{"compound": "4H-SiC", "space_group": "P63mc", "system": "O on C's site next to a vacancy of Si, 4H polytype, charge +1, spin 3/2, on the hexagonal site of C and the quasi-cubic site of Si, about Cs symmetry", "method": "r2SCAN on HSE06 geometries", "remark": "such values missed their lab check; a state with opposed spins is lower; not HSE06's ground state; not corrected for spin contamination; values under 150 MHz may be the supercell's", "spin-spin contribution to the zero-field splitting D [MHz]": 1423, "absolute value of the rhombic ZFS parameter E (spin-spin part) [MHz]": 3}
{"compound": "aluminum nitride", "system": "C_i defect, charge q = 0, electron spin 1, symmetry ≈ Cs", "method": "DD-PBE0 on HSE06 geometries", "remark": "such values missed their lab check; the ground state is unsure; not corrected for spin contamination; values under 150 MHz may be the supercell's", "spin-spin contribution to the zero-field splitting D [MHz]": 11974, "absolute value of the rhombic ZFS parameter E (spin-spin part) [MHz]": 65}
{"compound": "alpha-quartz silicon dioxide", "space_group": "P3_221, #154", "system": "P_O defect, q = +1, S = 1, approximate C1 symmetry", "method": "r2SCAN on HSE06 geometries", "remark": "such values missed their lab check; the ground state is unsure; not corrected for spin contamination", "spin-spin contribution to the zero-field splitting D [MHz]": 9764, "absolute value of the rhombic ZFS parameter E (spin-spin part) [MHz]": 232}
{"compound": "h-boron nitride", "system": "v_B defect, measured cell parameters, net charge -1, electron spin 1, defect symmetry close to D3h", "method": "r2SCAN on HSE06 geometries", "remark": "such values missed their lab check; not corrected for spin contamination", "spin-spin contribution to the zero-field splitting D [MHz]": 3025, "absolute value of the rhombic ZFS parameter E (spin-spin part) [MHz]": 0.00}
{"compound": "rutile germania", "space_group": "P4_2/mnm, #136", "system": "v_Ge defect, charge q = 0, electron spin 1, symmetry ≈ Cs", "method": "DD-PBE0 on HSE06 geometries", "remark": "such values missed their lab check; a lower, rearranged state exists; the state is in doubt; the ground state is unsure; not corrected for spin contamination", "spin-spin contribution to the zero-field splitting D [MHz]": 57559, "absolute value of the rhombic ZFS parameter E (spin-spin part) [MHz]": 379}
{"compound": "zinc(II) oxide", "system": "N_i defect, charge q = +1, electron spin 1, symmetry ≈ Cs", "method": "DD-PBE0 on HSE06 geometries", "remark": "such values missed their lab check; not corrected for spin contamination", "spin-spin contribution to the zero-field splitting D [MHz]": 33294, "absolute value of the rhombic ZFS parameter E (spin-spin part) [MHz]": 194}
{"compound": "bixbyite indium(III) oxide", "system": "N_i defect, q = +1, S = 1, approximate C1 symmetry", "method": "r2SCAN on HSE06 geometries", "remark": "such values missed their lab check; not corrected for spin contamination", "spin-spin contribution to the zero-field splitting D [MHz]": 33448, "absolute value of the rhombic ZFS parameter E (spin-spin part) [MHz]": 340}
{"compound": "alpha-aluminum oxide", "system": "N_i defect, q = +1, S = 1, approximate C1 symmetry", "method": "PBEsol on HSE06 geometries", "remark": "such values missed their lab check; a lower, rearranged state exists; the ground state is unsure; not corrected for spin contamination; values under 150 MHz may be the supercell's", "spin-spin contribution to the zero-field splitting D [MHz]": 27651, "absolute value of the rhombic ZFS parameter E (spin-spin part) [MHz]": 133}